bare Ru(0001), reaction [CH3S]* + HfCl4 → Cl* + [CH3S]HfCl3 at a full inhibitor layer of methanethiol (bound by MeSH → CH3S* + ½ H2; 6.3 per nm²), 1.57 nm² cell, gas at 10 Pa | transition-state theory on r²SCAN+rVV10 (remark: not checked against measurements; a higher saddle may lie on the way; from a constrained structure, not a true saddle; the separated products may be too high; with estimated vibrations) | log10 of the net rate per site in s⁻¹, ignoring competing reactions (150 °C): -7.4 | log10 of the net rate per site in s⁻¹, ignoring competing reactions (250 °C): -4.5 | log10 of the net rate per site in s⁻¹, ignoring competing reactions (350 °C): -2.9
bare TiN(100) surface, reaction [C4H10O3Si]H* + MoCl5 → [C4H10O3Si]MoCl4* + HCl at a full inhibitor layer of butyltrihydroxysilane (bound by Si(nBu)(OH)3 → SiC4H11O3* + ½ H2; 5.6 per nm²), surface cell area 1.78 nm², p = 10 Pa | transition-state theory on r²SCAN+rVV10 (remark: not checked against measurements; from a constrained structure, not a true saddle; the adsorbed precursor is ionized, so this holds only at about one per cell; the final products' energy is unknown; with estimated vibrations) | log10 of the net rate per site in s⁻¹, ignoring competing reactions (250 °C): -43.4 | log10 of the net rate per site in s⁻¹, ignoring competing reactions (400 °C): -34.2 | log10 of the net rate per site in s⁻¹, ignoring competing reactions (550 °C): -28.4
pristine W(110), reaction HfCp(NMe2)3 → C11H22HfN3* + H* (by C-H scission; HfCp(NMe2)3 = (cyclopentadienyl)tris(dimethylamido)hafnium) at a full inhibitor layer of 1,3-dimethylimidazol-2-ylidene (bound by IMe → C5H7N2* + ½ H2; 3.4 per nm²), less one molecule per cell,, surface cell area 1.48 nm², p = 10 Pa | transition-state theory on r²SCAN+rVV10 (remark: not checked against measurements; assumes that the H is carried off; with estimated vibrations) | log10 of the net rate per site in s⁻¹, ignoring competing reactions (150 °C): 3.7 | log10 of the net rate per site in s⁻¹, ignoring competing reactions (250 °C): 1.8 | log10 of the net rate per site in s⁻¹, ignoring competing reactions (350 °C): 0.4
Cu2O(100) with 5.6 bridging OH per nm² (a model of copper's native oxide), carrying the product of O-H* + MoCl5 → O-MoCl4* + HCl, reaction MoCl4* + H2 → MoHCl3* + HCl, surface cell area 1.43 nm², p = 10 Pa | transition-state theory on rev-vdW-DF2//r²SCAN+rVV10 (remark: not checked against measurements; a lower path may exist) | log10 of the net rate per site in s⁻¹, ignoring competing reactions (150 °C): -11.3 | log10 of the net rate per site in s⁻¹, ignoring competing reactions (250 °C): -8.6 | log10 of the net rate per site in s⁻¹, ignoring competing reactions (350 °C): -6.9 | log10 of the net rate per site in s⁻¹, ignoring competing reactions (450 °C): -5.6
amorphous Si₃N₄ film surface with NH₂ and NH site densities of 4.3 and 4.3 nm⁻², respectively, reaction [C11H19O2]* + MoO2Cl2 → Cl* + [C11H19O2]MoO2Cl at a full inhibitor layer of 2,2,6,6-tetramethyl-3,5-heptanedione (enol) (bound by Hthd + NH2* → C11H19O2* + NH3; 1.7 per nm²), surface cell area 1.16 nm², p = 10 Pa | transition-state theory on rev-vdW-DF2//r²SCAN+rVV10 (remark: not checked against measurements; from a constrained structure, not a true saddle; its edge-sharing tetrahedra may be unusually reactive; one patch of a glass that a learned potential made; the final products' energy is unknown; the slab has a lower form; with estimated vibrations) | log10 of the net rate per site in s⁻¹, ignoring competing reactions (250 °C): -30.5 | log10 of the net rate per site in s⁻¹, ignoring competing reactions (400 °C): -23.8 | log10 of the net rate per site in s⁻¹, ignoring competing reactions (550 °C): -19.4
non-crystalline Al₂O₃ with 7.2 surface OH groups per square nanometer, reaction O-[C4H12NSi]* + MoO2Br2 → O-MoOBr2(O[C4H12NSi])* at a full inhibitor layer of bis(dimethylamino)dimethylsilane (bound by SiMe2(NMe2)2 + H* → SiC4H12N* + C2H7N; 1.8 per nm²), surface cell area 1.11 nm², p = 10 Pa | transition-state theory on HSE06-D3(BJ)//r²SCAN+rVV10 (remark: not checked against measurements; from a constrained structure, not a true saddle; one patch of a glass that a learned potential made; the product can fall back, so it assumes a further step that takes 1 s; the slab has a lower form; with estimated vibrations) | log10 of the net rate per site in s⁻¹, ignoring competing reactions (250 °C): -12.8 | log10 of the net rate per site in s⁻¹, ignoring competing reactions (400 °C): -9.5 | log10 of the net rate per site in s⁻¹, ignoring competing reactions (550 °C): -8.2
non-crystalline SiO₂ with 4.1 surface OH groups per square nanometer, reaction O-H* + Mo(cht)(CO)3 → O-Mo(CO)3(cht·H)* (Mo(cht)(CO)3 = tricarbonyl(cycloheptatriene)molybdenum) at a full inhibitor layer of bis(dimethylamino)dimethylsilane (bound by SiMe2(NMe2)2 + H* → SiC4H12N* + C2H7N; 2.1 per nm²), surface cell area 1.45 nm², p = 10 Pa | transition-state theory on rev-vdW-DF2//r²SCAN+rVV10 (remark: not checked against measurements; one patch of a glass that a learned potential made; the product can fall back, so it assumes a further step that takes 1 s; the slab has a lower form; with estimated vibrations) | log10 of the net rate per site in s⁻¹, ignoring competing reactions (150 °C): -21.5 | log10 of the net rate per site in s⁻¹, ignoring competing reactions (250 °C): -20.1 | log10 of the net rate per site in s⁻¹, ignoring competing reactions (350 °C): -19.1
amorphous HfO2 with 6.7 OH per nm², reaction O-H* + Hf(MeCp)2Me2 → O-Hf(MeCp)2Me* + CH4 (Hf(MeCp)2Me2 = dimethylbis(methylcyclopentadienyl)hafnium) at a full inhibitor layer of aniline (bound by aniline + OH* → C6H6N* + H2O; 4.2 per nm²), less one molecule per cell,, 1.19 nm² cell, gas at 10 Pa | transition-state theory on optB88-vdW//r²SCAN+rVV10 (remark: not checked against measurements; a surface atom is drawn up, over an unknown barrier; an unconfirmed saddle; one patch of a glass that a learned potential made; with estimated vibrations) | log10 of the net rate per site in s⁻¹, ignoring competing reactions (150 °C): -15.2 | log10 of the net rate per site in s⁻¹, ignoring competing reactions (250 °C): -12.9 | log10 of the net rate per site in s⁻¹, ignoring competing reactions (350 °C): -11.3
hydroxylated monoclinic ZrO₂ (1̄11) surface with a bridging OH density of 4.5 nm⁻², reaction [C4H9O]* + Ru(tmm)(CO)3 → [C4H9O]Ru(tmm)(CO)2* + CO (Ru(tmm)(CO)3 = tricarbonyl(trimethylenemethane)ruthenium) at a full inhibitor layer of butanal (bound by butanal + H* → C4H9O*; 3.0 per nm²), less one molecule per cell,, surface cell area 1.33 nm², p = 10 Pa | transition-state theory on optB88-vdW//r²SCAN+rVV10 (remark: not checked against measurements; an unconfirmed saddle; the separated products may be too high; with estimated vibrations) | log10 of the net rate per site in s⁻¹, ignoring competing reactions (150 °C): -11.9 | log10 of the net rate per site in s⁻¹, ignoring competing reactions (250 °C): -9.9 | log10 of the net rate per site in s⁻¹, ignoring competing reactions (350 °C): -8.5
bare Cu(111), reaction C6H6N* + H2 → aniline + H* at a full inhibitor layer of aniline (bound by aniline → C6H6N* + ½ H2; 5.4 per nm²), 1.48 nm² cell, gas at 10 Pa | transition-state theory on optB88-vdW//r²SCAN+rVV10 (remark: r2SCAN+rVV10 missed its lab check on layers' densities and losses; a higher saddle may lie on the way; the loss may only thin the layer) | log10 of the net rate per site in s⁻¹, ignoring competing reactions (150 °C): -5.4 | log10 of the net rate per site in s⁻¹, ignoring competing reactions (250 °C): -3.9 | log10 of the net rate per site in s⁻¹, ignoring competing reactions (350 °C): -2.9 | log10 of the net rate per site in s⁻¹, ignoring competing reactions (450 °C): -2.1
pristine Mo(110), reaction MoO2(acac)2 → MoO(acac)2* + O* (MoO2(acac)2 = bis(acetylacetonato)dioxomolybdenum) at a full inhibitor layer of acetic acid (bound by AcOH → C2H3O* + O* + ½ H2; 3.9 per nm²), surface cell area 1.54 nm², p = 10 Pa | transition-state theory on optB88-vdW//r²SCAN+rVV10 (remark: not checked against measurements; other bonds change too; the product can fall back, so it assumes a further step that takes 1 s; with estimated vibrations) | log10 of the net rate per site in s⁻¹, ignoring competing reactions (150 °C): 3.7 | log10 of the net rate per site in s⁻¹, ignoring competing reactions (250 °C): 3.0 | log10 of the net rate per site in s⁻¹, ignoring competing reactions (350 °C): 2.5